Li₂TaO₃ in C2/c, No. 15 | SCAN+rVV10 | near-Fermi-level density of states (DOS, window half-width ≈ 0.4 eV): 0.303 states/eV per atom
TiNb₃Co₇Cu in R3m, No. 160, -3% uniaxial strain along [11-20] | r2SCAN (remark: doubtful: the average over energy may be far from the value at the Fermi level itself, and can even change the other way) | near-Fermi-level density of states (DOS, window half-width ≈ 0.4 eV): 1.295 states/eV per atom
Ru₂Co₁₁NiZn₂ in I4/mmm, No. 139, +2% biaxial strain in the (001) plane | PBEsol | near-Fermi-level density of states (DOS, window half-width ≈ 0.4 eV): 1.563 states/eV per atom | spin polarisation in the vicinity of the Fermi level: -26.93 % | maximum spin magnetic moment on a single atom: 1.569 Bohr magnetons | strain energy per atom: 6.493 meV/atom | ⟨σ∥⟩ (tension positive): 4.541 GPa
V₁₀Ru in C2/m, No. 12, -1% biaxial strain in the (001) plane | PBEsol | near-Fermi-level density of states (DOS, window half-width ≈ 0.4 eV): 1.275 states/eV per atom | strain energy per atom: 1.461 meV/atom | ⟨σ∥⟩ (tension positive): -1.949 GPa
MnFe₈Pt₂Pd in Amm2, No. 38 | r2SCAN (remark: not the ground state) | near-Fermi-level density of states (DOS, window half-width ≈ 0.4 eV): 0.726 states/eV per atom | spin polarisation in the vicinity of the Fermi level: -64.64 % | maximum spin magnetic moment on a single atom: 3.856 Bohr magnetons
Ti₂VSnSe₈ in P3m1, No. 156, on the lattice of W2VSnSe8 | rev-vdW-DF2 | near-Fermi-level density of states (DOS, window half-width ≈ 0.4 eV): 0.450 states/eV per atom | spin polarisation in the vicinity of the Fermi level: 21.39 % | maximum spin magnetic moment on a single atom: 1.038 Bohr magnetons
Co₈Fe₄AlSi₃ in Pm3̄m, No. 221, -3% biaxial strain in the (001) plane | r2SCAN | near-Fermi-level density of states (DOS, window half-width ≈ 0.4 eV): 0.321 states/eV per atom | spin polarisation in the vicinity of the Fermi level: -6.41 % | maximum spin magnetic moment on a single atom: 3.038 Bohr magnetons
Hf₂TaNbCr₈ in P4̄m2, No. 115 | r2SCAN | near-Fermi-level density of states (DOS, window half-width ≈ 0.4 eV): 0.644 states/eV per atom | GH: 85.13 GPa | Hill-averaged Young's modulus: 227.0 GPa | elastic stiffness constant C11: 344.6 GPa | elastic stiffness constant C12: 158.4 GPa | elastic stiffness constant C13: 177.1 GPa
NbMo₃S₂Se₆ in P3m1, No. 156 | rev-vdW-DF2 | near-Fermi-level density of states (DOS, window half-width ≈ 0.4 eV): 0.235 states/eV per atom
TaNbS₄ in Cm, No. 8 | MS-PBEl | near-Fermi-level density of states (DOS, window half-width ≈ 0.4 eV): 0.613 states/eV per atom
CoNiB in Aem2, No. 39, -0.75% biaxial strain in the (100) plane | PBEsol | near-Fermi-level density of states (DOS, window half-width ≈ 0.4 eV): 0.980 states/eV per atom | spin polarisation in the vicinity of the Fermi level: -25.65 % | maximum spin magnetic moment on a single atom: 0.590 Bohr magnetons | strain energy per atom: 1.410 meV/atom | ⟨σ∥⟩ (tension positive): -3.761 GPa
CuPtCo₂O₄ in P2/c, No. 13, at 6 GPa | TM | near-Fermi-level density of states (DOS, window half-width ≈ 0.4 eV): 0.302 states/eV per atom
Hf₃ZrS₅Te₃ in P3m1, No. 156 | LDA | near-Fermi-level density of states (DOS, window half-width ≈ 0.4 eV): 0.284 states/eV per atom
Ti₃CrN₂ in Imma, No. 74 | v2-sregTM | near-Fermi-level density of states (DOS, window half-width ≈ 0.4 eV): 0.657 states/eV per atom | spin polarisation in the vicinity of the Fermi level: 17.69 % | maximum spin magnetic moment on a single atom: 1.419 Bohr magnetons
Ge₈SiC₇ in P3m1, No. 156, at 1.5 GPa | LDA+SOC | near-Fermi-level density of states (DOS, window half-width ≈ 0.4 eV): 0.243 states/eV per atom
Au₃Ge in Pmmn, No. 59 | WC | near-Fermi-level density of states (DOS, window half-width ≈ 0.4 eV): 0.279 states/eV per atom